DFT-PBEsol run on monoclinic SnSi2GeO8 [No. 5] finished: transverse acoustic velocity v_T in polycrystalline form = 2.521 km/s, Debye temperature from elastic constants = 327.1 K
DFT-PBE run on trigonal Zn5MgO6 [No. 157] finished: transverse acoustic velocity v_T in polycrystalline form = 2.885 km/s, Debye temperature from elastic constants = 417.8 K